Computed values

According to PBEsol ΔSCF on r2SCAN+rVV10 geometries, a Ru atom (in a molecule with no bond to the surface; bonded to 10 C) of intact adsorbed (2,4-dimethylpentadienyl)(ethylcyclopentadienyl)ruthenium on amorphous SiO2 with 4.1 OH per nm² (coverage 0.69 per nm²) (remark: not checked against measurements; one small patch, and a learned potential made the glass; the surface is metastable, as it has a lower form; less sure for a transition metal in a compound) has a core-level Ru 3d5/2 binding-energy shift (relative to Ru bonded to 10 C in gaseous Ru(EtCp)(dmpd)) of 0.21 eV.

According to optB88-vdW//r2SCAN+rVV10, the reaction HfCl4 → HfCl3* + Cl* at a full inhibitor layer of acetylacetone (enol) (bound by Hacac → C5H7O2* + ½ H2; 2.5 per nm²), less one molecule per cell, on bare ruthenium(0001) (cell footprint 1.57 nm²) (remark: not checked against measurements) has a transition-state energy relative to the separated reactants of -1.35 eV, an inhibitor-induced shift in transition-state energy (inhibited minus uninhibited surface, each at its best site) of 0.90 eV and a reaction energy before product desorption, relative to the separated reactants of -2.05 eV.

According to r2SCAN+rVV10, Mn-doped monoclinic ZrO2 (P21/c) with Mn on 3.12% of cation sites and charge-compensating vacancies on 1.56% of O sites (fully relaxed Zr31MnO63 supercell, one special quasi-random structure) has an average low-frequency dielectric constant at constant strain of 19.4, a lowest principal static κ at fixed strain of 16.2, an intermediate principal value of the clamped static dielectric tensor of 20.4 and a highest principal static relative permittivity at constant strain of 21.6.

According to ωB97M-V//ωB97X-D3(BJ), the gas-phase dissociative ionization e⁻ + CH3CO → CO + CH3⁺ + 2 e⁻ (parent molecule: acetyl radical) (remark: not checked against measurements) has a 0 K thermochemical limit for the reaction of 10.19 eV.

According to ωB97M-V//ωB97X-D3(BJ), the gas-phase dissociation ZnH(NiPr2)⁻ → ZnH + NiPr2⁻ (remark: not checked against measurements; the ion is at best metastable) has a D(0 K) of 1.98 eV.

According to CCSD(T)//ωB97X-D3(BJ), the gas-phase dissociative electron attachment e⁻ + GeH3Et → GeH3 + C2H5⁻ (remark: not checked against measurements) has a 0 K thermochemical limit for the reaction of 3.41 eV.

According to DD-PBE0 + transition-state theory with r2SCAN prefactors, a-InGaZnO4 (cooled at 3 K/ps) with interstitial H (number of atoms: 168, sample index: 1) (remark: a learned potential made the glass; the activation energy is too high, to judge by measurements; corrected for the glass's own relaxation) has a log₁₀(D / cm² s⁻¹) in charge state +1 at 100 °C of -19.5, a log₁₀(D / cm² s⁻¹) in charge state +1 at 200 °C of -15.5, a log₁₀(D / cm² s⁻¹) in charge state +1 at 300 °C of -12.9 and a log₁₀(D / cm² s⁻¹) in charge state +1 at 400 °C of -11.0.

According to rev-vdW-DF2 on r2SCAN+rVV10 geometries, one Ne atom in a-Si3N4 (guest in the most stable position of one cell, its centre 2.59 Å from the nearest atom of the empty glass, nearest guest–host pair Ne–N at 2.63 Å) (remark: not checked against measurements; a learned potential made the glass) has an E_sol (vs. free gas, < 0 if bound) of 0.29 eV.